{"compound": "tetragonal TiMoAl6", "space_group": "P4/mmm", "system": "zirconium-on-titanium substitution (Zr(Ti)), -1.2% (001) epitaxial strain, dopant fraction 1/4", "method": "GGA-PBE", "DOS near EF (about ±0.4 eV) [states/eV per atom]": 0.338}
{"compound": "(100)-oriented tetragonal LaRuSi3 surface", "space_group": "I4mm", "system": "6.4 Å thick layer", "method": "r²SCAN", "remark": "doubtful: it includes the strain energy of another functional's geometry", "surface energy γ [J/m2]": 1.33}